Simulation summary

We ran HSE06 on monoclinic Ce2K3O6Sr (C2/m) and found that its size of the largest magnetic moment inside any cerium atomic sphere is 0.87 Bohr magnetons.
When LaCuS2 (P21/c) is calculated with r2SCAN shifted to the HSE06 gap, the calculated blueshift of the absorption onset from the bandgap is 0.08 eV, the direct absorption edge (α = 10 μm⁻¹) is 2.80 eV, the coefficient of direct absorption for 589 nm light is 0.00 per μm and the ideal solar conversion efficiency of a 0.5 micron thick PV cell without phonon-assisted absorption is 16.3 %.